Compound; Space group; Case; Theory; Remark; Result
Al1 B1 Ba1 F2 O3; P63/m; neutral F vacancy (VF), 48-atom simulation cell; HSE06 hybrid DFT; -; "mean outward NN displacement Δr around the defect 0.008 Å; largest displacement of a host atom 0.029 Å"
CoCu8; Immm; -; HSE06 hybrid DFT; -; calculated band gap 0.00 eV
La2 O5 Zr1; Cmcm; Y incorporated on the La sublattice (YLa), 1 out of 8; PET-OMat-S+D3(BJ) (machine-learned potential); -; substitutional energy -0.29 eV
Mg1 Sc4 Se8 Y1; R3m; neutral antisite Mg on the Se sublattice (MgSe) (next to 1 Mg and 3 Sc), pure-element reservoirs, 28-atom supercell; mBEEF; doubtful: it includes the strain energy of another functional's geometry; defect formation energy 5.15 eV
W2S3Te; -; V substituting for W (next to 5 S and 1 Te) in a sheet, 1 in 12; HSE06+SOC; doubtful; conduction band minimum below the vacuum level 5.52 eV
Cl2 In2 S5 Sb4 Se3; P1; -; DFT (PBEsol); doubtful; "ρ 5.375 g cm⁻³; average nearest-neighbour interatomic distance 2.690 Å"
Fe1 La1 P2 Ru1; I-4m2; (100) slab, 7.8 Å thin film; HISS; -; calculated band gap 0.00 eV
ordered Zn0.5Cd0.5WSe4; P2; -; r2SCAN meta-GGA; -; "ρ 7.183 g cm⁻³; average nearest-neighbour interatomic distance 2.501 Å; a-axis lattice constant 5.532 Å; cell length b 7.335 Å; unit cell dimension c 6.708 Å; angle between the a and c axes of the conventional cell 91.07 °"
Cs2WBr6 (cesium hexabromotungstate(IV)); Fm-3m; (110) slab, 11.2 Å thin film; HSE03; doubtful; calculated min. direct gap 0.371 eV
Mo1 O12 Y6; R-3; S incorporated on the O sublattice (SO) (next to 4 Y), 1 out of 36; DFT (PBEsol); doubtful: the cell isn't fully relaxed; "calculated largest eigenvalue gap in the neighborhood of the Fermi level 1.608 eV; calculated HOMO-LUMO energy gap ΔEHL 1.608 eV"
Ge2Bi2Se5; P-3m1; -; rSCAN; doubtful: it includes the strain energy of another functional's geometry; formation energy per atom -0.30 eV atom⁻¹
Ga2 In4 S1 Se5; P3m1; neutral antisite Ga on the In sublattice (GaIn) (site 1 of 4), pure-element reservoirs, 36-atom supercell; r2SCAN+D3(BJ); -; defect formation energy -0.03 eV
half-Heusler lithium zinc arsenide; -; (110) slab, 12.5 Å thin film; HSE06 hybrid DFT; -; E_surf 0.54 J m⁻²
In1 La2 Zn2; P4/mbm; -; DFT (PBEsol); -; volume 24.4 Å^3/atom
Au9 Cu1 In2; P4/mmm; Co incorporated on the Au sublattice (CoAu) (site 4 of 4), 1 out of 18; AM05; doubtful; total spin magnetic moment of the cell 1.424 μ_B
tetragonal barium peroxide; -; Si incorporated on the O sublattice (SiO), 1 out of 16; TM; doubtful: it includes the strain energy of another functional's geometry; substitutional energy 4.28 eV